Computed values

WN (Pm3̄m, No. 221), Cl bound to the N vacancy, Cl adjacent to 4 W and 8 N
functional: r2SCAN
Cl LVM energy (lowest of 3 modes, fixed host): 17 meV
second-lowest of the three local vibrational mode energies of Cl (host atoms fixed): 57 meV
vibrational quantum hν of Cl in a rigid host (stiffest of three modes): 57 meV